DFT results

anatase-type ZrO₂, Heᵢ defect
functional: r2SCAN meta-GGA
single-atom helium binding energy in the host: -0.77 eV
ΔV on adding one He atom: 1.3 Å3
change in total magnetization of the cell upon insertion of one He atom: 0.00 μ_B

orthorhombic ZnSiN₂, C_N defect
functional: the study of a defect (r2SCAN, along one configuration coordinate)
acceptor-related photoluminescence bandwidth (room temperature): 0.54 eV
defect electron-phonon coupling strength (Huang-Rhys S): 8.0

Pd₃Pb₃Bi₄ in Immm, orthorhombic, non-spin-polarized
functional: r2SCAN+rVV10
formation enthalpy: -0.16 eV atom⁻¹

Li₃Ba₃CuZnGe₂SiS₁₂ in P1, triclinic
functional: r2SCAN meta-GGA
formation enthalpy: -1.32 eV atom⁻¹

NiSe2O7 in C2/c
functional: r2SCAN+U+rVV10
maximum local magnetic moment: 1.72 μ_B
saturation magnetic polarisation Js: 0.00 T
energy by which FM order is favored over the best competing order: -1.9 meV per magnetic atom

cubic MgZrF₆
functional: HSEsol
calculated Eg^dir: 9.29 eV
D_calc: 3.05 g/cm3
energy above the convex hull of competing phases: -18 meV atom⁻¹

LN-type ZnTiO₃
functional: r2SCAN meta-GGA
V/N: 10.3 Å³/atom

ZnGaIO₆ in P312, trigonal
functional: r2SCAN+rVV10
shear modulus: 110 GPa
elastic modulus: 282 GPa

Na2RuO3 in C2/c
functional: r2SCAN meta-GGA
net magnetic moment μ: 0.00 μ_B/atom

YScRh₂Te₂ in P-4m2, tetragonal
functional: r2SCAN+rVV10
net magnetic moment μ: 0.00 μ_B/atom

Hf8Cd2Al2N5 in P-3m1
functional: r2SCAN meta-GGA
formation enthalpy: -1.22 eV atom⁻¹

TaTeI₃ in C2/c, monoclinic, Hᵢ defect
functional: r2SCAN+rVV10, against HSE06's band edges
remark: relaxed again to a b axis 10% shorter than its try's
depth of the donor charge transition level from the CBM: 1.07 eV
acceptor ionisation energy (EA − EV): 0.82 eV
ionization energy of the deepest defect level, measured from the nearer band edge: 0.69 eV
ΔE_form(H_i, q = +1) at the VBM: 1.04 eV